DFT results

With LAK on r2SCAN geometries, we obtain for Si3Ge (P-4m2) with In on 1.04% of the Si sites (3.8×10²⁰ cm⁻³) (ordered alloy, periodic array of neutral dopants, site beside 2 Si and 2 Ge, at the undoped r2SCAN lattice, site symmetry mm2, no spin-orbit coupling) (remark: not checked against measurements; another form is close in energy, and other methods may prefer it) a shift of the lowest VBM sublevel (doped − undoped) of -0.425 eV, a spectral weight of the lowest sublevel of the split valence band edge of 7 %, a valence band edge shift due to doping (second split component from the bottom) of -0.332 eV, a Bloch spectral weight of the second level of the split VBM in order of increasing energy of 12 %, a shift on doping of the third-lowest level into which the valence band edge splits of 0.116 eV and a spectral weight of the third-lowest level into which the valence band edge splits of 42 %.
Calculations on 4H-SiC (P63mc) with Ga on 1.56% of the Si sites (7.6×10²⁰ cm⁻³) (periodic array of neutral dopants, site beside 4 C (hexagonal), at the undoped r2SCAN lattice, site symmetry 3m, no spin-orbit coupling) with HSE06 on r2SCAN geometries (remark: not checked against measurements; another form is close in energy, and other methods may prefer it) yield a shift of the lowest VBM sublevel (doped − undoped) of -0.315 eV, a spectral weight of the lowest sublevel of the split valence band edge of 15 %, a valence band edge shift due to doping (second split component from the bottom) of 0.143 eV and a Bloch spectral weight of the second level of the split VBM in order of increasing energy of 84 %.
Calculations on the 3C polytype of SiC (F-43m) with tin substituting for 6.25% of the carbon at a dopant density of 3.0×10²¹ cm⁻³ (periodic array of neutral dopants, at the undoped r2SCAN lattice, no spin-orbit coupling) with TASK on r2SCAN geometries (remark: not checked against measurements; the doped cell is a semimetal; the valence band edge is ill-defined) yield a shift of the lowest VBM sublevel (doped − undoped) of -0.643 eV, a spectral weight of the lowest sublevel of the split valence band edge of 57 %, a valence band edge shift due to doping (second split component from the bottom) of 1.308 eV and a Bloch spectral weight of the second level of the split VBM in order of increasing energy of 36 %.
Calculations on InGaZnO4 (R3m) with Hf on 25% of the Zn sites (3.1×10²¹ cm⁻³) (crystal with Ga and Zn in separate layers, periodic array of neutral dopants, at the undoped r2SCAN lattice, no spin-orbit coupling) with LAK on r2SCAN geometries (remark: not checked against measurements; the valence band edge is ill-defined) yield a shift of the lowest VBM sublevel (doped − undoped) of -2.384 eV, a spectral weight of the lowest sublevel of the split valence band edge of 9 %, a valence band edge shift due to doping (second split component from the bottom) of -1.165 eV, a Bloch spectral weight of the second level of the split VBM in order of increasing energy of 19 %, a shift on doping of the third-lowest level into which the valence band edge splits of -1.077 eV and a spectral weight of the third-lowest level into which the valence band edge splits of 8 %.
With LAK on r2SCAN geometries, we obtain for bulk SiGe (F-43m) in which 1.56% of the germanium sites are occupied by thallium (impurity density 3.7×10²⁰ cm⁻³) (ordered alloy, periodic array of neutral dopants, at the undoped r2SCAN lattice, no spin-orbit coupling) (remark: not checked against measurements) a shift of the lowest VBM sublevel (doped − undoped) of -0.408 eV, a spectral weight of the lowest sublevel of the split valence band edge of 18 %, a valence band edge shift due to doping (second split component from the bottom) of 0.150 eV and a Bloch spectral weight of the second level of the split VBM in order of increasing energy of 81 %.
Calculations on Zn-site-doped ZnO (P63mc, [Ti]/([Ti]+[Zn]) = 6.25%, N_Ti = 2.6×10²¹ cm⁻³) (periodic array of neutral dopants, at the undoped r2SCAN lattice, no spin-orbit coupling) with HSE06 on r2SCAN geometries (remark: not checked against measurements) yield a majority-spin VB edge shift (doped − undoped), lowest split level of -0.634 eV, a spectral weight of the lowest majority-spin VBM-derived level of 8 %, a shift of the second-lowest majority-spin VBM-derived level upon doping of -0.050 eV and a spectral weight of the second-lowest VBM-derived level (majority spin) of 74 %.
With HSE06 on r2SCAN geometries, we obtain for the 3C polytype of SiC (F-43m) with tellurium substituting for 3.12% of the carbon at a dopant density of 1.5×10²¹ cm⁻³ (periodic array of neutral dopants, at the undoped r2SCAN lattice, no spin-orbit coupling) (remark: not checked against measurements) a shift of the lowest VBM sublevel (doped − undoped) of -0.788 eV, a spectral weight of the lowest sublevel of the split valence band edge of 11 %, a valence band edge shift due to doping (second split component from the bottom) of 0.064 eV and a Bloch spectral weight of the second level of the split VBM in order of increasing energy of 87 %.
Calculations on Si3Ge (space group P-4m2) with 12.5% of the Ge atoms replaced by In (1.5×10²¹ cm⁻³) (ordered alloy, periodic array of neutral dopants, at the undoped r2SCAN lattice, no spin-orbit coupling) with TASK on r2SCAN geometries (remark: not checked against measurements) yield a shift of the lowest VBM sublevel (doped − undoped) of -0.962 eV, a spectral weight of the lowest sublevel of the split valence band edge of 11 %, a valence band edge shift due to doping (second split component from the bottom) of 0.313 eV and a Bloch spectral weight of the second level of the split VBM in order of increasing energy of 86 %.
With r²SCAN, we obtain for monoclinic β-Ga2O3 (C2/m) with 5.56% of the O atoms replaced by Br (3.2×10²¹ cm⁻³) (periodic array of neutral dopants, site beside 3 Ga (1 of them tetrahedral), at the undoped r2SCAN lattice, no spin-orbit coupling) (remark: not checked against measurements; forms that distort the whole host were lower) a shift of the lowest VBM sublevel (doped − undoped) of -0.388 eV, a spectral weight of the lowest sublevel of the split valence band edge of 9 %, a valence band edge shift due to doping (second split component from the bottom) of -0.328 eV, a Bloch spectral weight of the second level of the split VBM in order of increasing energy of 14 %, a shift on doping of the third-lowest level into which the valence band edge splits of 0.260 eV and a spectral weight of the third-lowest level into which the valence band edge splits of 63 %.
With TASK on r2SCAN geometries, we obtain for the 3C polytype of SiC (F-43m) with antimony substituting for 3.12% of the carbon at a dopant density of 1.5×10²¹ cm⁻³ (periodic array of neutral dopants, at the undoped r2SCAN lattice, no spin-orbit coupling) (remark: not checked against measurements) a shift of the lowest VBM sublevel (doped − undoped) of -0.492 eV, a spectral weight of the lowest sublevel of the split valence band edge of 43 %, a valence band edge shift due to doping (second split component from the bottom) of 0.441 eV and a Bloch spectral weight of the second level of the split VBM in order of increasing energy of 53 %.
With HSE06 on r2SCAN geometries, we obtain for InGaZnO4 (R3m) with Zr on 11.1% of the Zn sites (1.4×10²¹ cm⁻³) (crystal with Ga and Zn in separate layers, periodic array of neutral dopants, at the undoped r2SCAN lattice, no spin-orbit coupling) (remark: not checked against measurements) a shift of the lowest VBM sublevel (doped − undoped) of -0.634 eV, a spectral weight of the lowest sublevel of the split valence band edge of 8 %, a valence band edge shift due to doping (second split component from the bottom) of -0.193 eV and a Bloch spectral weight of the second level of the split VBM in order of increasing energy of 56 %.
Calculations on the 3C polytype of SiC (F-43m) with indium substituting for 3.12% of the silicon at a dopant density of 1.5×10²¹ cm⁻³ (periodic array of neutral dopants, at the undoped r2SCAN lattice, no spin-orbit coupling) with LAK on r2SCAN geometries (remark: not checked against measurements; its carriers are neither clearly free nor bound; the valence band edge is ill-defined) yield a ΔE_VBM (doped − undoped, lowest sublevel, minority spin) of -0.371 eV, a spectral weight of the lowest sublevel of the split VB edge for minority spin of 37 %, a doping-induced shift of the second-lowest level of the split valence band edge (minority spin) of 0.301 eV and a spectral weight of the second-lowest minority-spin level derived from the valence-band edge of 60 %.
With HSE06 on r2SCAN geometries, we obtain for monoclinic β-Ga2O3 (C2/m) with 8.33% of the Ga atoms replaced by Ce (3.2×10²¹ cm⁻³) (periodic array of neutral dopants, site beside 6 O, at the undoped r2SCAN lattice, no spin-orbit coupling) (remark: not checked against measurements; the valence band edge is ill-defined) a majority-spin VB edge shift (doped − undoped), lowest split level of -0.061 eV, a spectral weight of the lowest majority-spin VBM-derived level of 58 %, a shift of the second-lowest majority-spin VBM-derived level upon doping of 0.005 eV and a spectral weight of the second-lowest VBM-derived level (majority spin) of 17 %.
With LAK on r2SCAN geometries, we obtain for bulk InP (F-43m) in which 3.12% of the phosphorus sites are occupied by bismuth (impurity density 6.1×10²⁰ cm⁻³) (periodic array of neutral dopants, at the undoped r2SCAN+rVV10 lattice, no spin-orbit coupling) (remark: not checked against measurements) a shift of the lowest VBM sublevel (doped − undoped) of -0.487 eV, a spectral weight of the lowest sublevel of the split valence band edge of 16 %, a valence band edge shift due to doping (second split component from the bottom) of 0.150 eV and a Bloch spectral weight of the second level of the split VBM in order of increasing energy of 83 %.
Calculations on SiGe:In (F-43m, [In] = 1.5×10²¹ cm⁻³, 6.25% of the Ge sublattice) (ordered alloy, periodic array of neutral dopants, at the undoped r2SCAN lattice, no spin-orbit coupling) with TASK on r2SCAN geometries (remark: not checked against measurements) yield a shift of the lowest VBM sublevel (doped − undoped) of -1.082 eV, a spectral weight of the lowest sublevel of the split valence band edge of 9 %, a valence band edge shift due to doping (second split component from the bottom) of 0.286 eV and a Bloch spectral weight of the second level of the split VBM in order of increasing energy of 88 %.
With TASK on r2SCAN geometries, we obtain for crystalline silicon (Fd-3m) with 2.3×10²⁰ cm⁻³ of indium impurities occupying 0.463% of the lattice sites (periodic array of neutral dopants, at the undoped r2SCAN lattice, no spin-orbit coupling) (remark: not checked against measurements) a shift of the lowest VBM sublevel (doped − undoped) of -0.376 eV, a spectral weight of the lowest sublevel of the split valence band edge of 12 %, a valence band edge shift due to doping (second split component from the bottom) of 0.089 eV and a Bloch spectral weight of the second level of the split VBM in order of increasing energy of 87 %.